First-principles data

monoclinic CuInCl₄ (space group C2/m) by r²SCAN+D3(BJ) → average nearest-neighbor distance at the 3-coordinate Cl site 2.539 Å
monoclinic CaSnCl₄ (space group C2/m) by rev-vdW-DF2 → average nearest-neighbor distance at the 3-coordinate Cl site 2.807 Å